First-principles data

compound & space group & system & functional & remark & result \\
\hline
orthorhombic Ta$_{3}$N$_{5}$ & - & substitutional Mo on the Ta site, 8f Wyckoff site, 6 N neighbours, mean distance 2.09 Å & DD-RSH-CAM & - & emission bandwidth at 300 K for hole capture by a center of charge 0 0.53 eV \\
4H-SiC & - & Cr interstitial & DD-RSH-CAM & a lower state may be missing; this method missed its lab check on levels & 300 K emission peak width (FWHM) for capture of a CBM electron by the +2 charge state 0.46 eV \\
HfZrO4 & Cmmm & interstitial Cr & hybrid DFT (HSE06) & a lower state may be missing; this method missed its lab check on levels & emission bandwidth at 300 K for hole capture by a center of charge +2 0.69 eV \\
β-Ga2O3 & C2/m & Ti on Ga's site, on the 4i site with 6 O neighbours at a mean 2.00 Å & DD-RSH-CAM & this method missed its lab check on levels & emission bandwidth at 300 K for hole capture by a center of charge 0 0.74 eV \\
Al$_{7}$InN$_{8}$ & Cm, #8 & substitutional Be on the Al site, chemically ordered alloy, 4b site, 4 N neighbors, mean bond length 1.89 Å & DD-RSH-CAM & a lower state may be missing; this method missed its lab check on levels & 300 K emission peak width (FWHM) for capture of a CBM electron by the 0 charge state 0.71 eV \\
B-Ta2O5 & C2/c & interstitial Pd & DD-RSH-CAM & a lower state may be missing; a charge may not be stable; this method missed its lab check on levels & 300 K emission peak width (FWHM) for capture of a CBM electron by the +3 charge state 0.84 eV \\
ZrO$_{2}$ & P4$_{2}$/nmc, #137 & substitutional vanadium on the Zr site & DD-RSH-CAM & a charge may not be stable; this method missed its lab check on levels & 300 K emission peak width (FWHM) for capture of a CBM electron by the 0 charge state 0.88 eV \\
α-Al2O3 & R-3c & interstitial Mn & DD-RSH-CAM & a lower state may be missing; this method missed its lab check on levels & emission bandwidth at 300 K for hole capture by a center of charge +1 0.89 eV \\
rutile GeO$_{2}$ & P4$_{2}$/mnm, #136 & substitutional Ga on the Ge site & hybrid DFT (HSE06) & not checked against measurements & 300 K emission peak width (FWHM) for capture of a CBM electron by the 0 charge state 0.73 eV \\
bixbyite In$_{2}$O$_{3}$ & - & Fe interstitial & DD-RSH-CAM & a lower state may be missing; this method missed its lab check on levels & emission bandwidth at 300 K for hole capture by a center of charge +2 0.75 eV \\
β-Si$_{3}$N$_{4}$ & - & substitutional Pd on the Si site & DD-RSH-CAM & - & 300 K emission peak width (FWHM) for capture of a CBM electron by the -1 charge state 0.66 eV \\
B3 AlP & - & substitutional Mo on the Al site & hybrid DFT (HSE06) & - & emission bandwidth at 300 K for hole capture by a center of charge 0 0.30 eV \\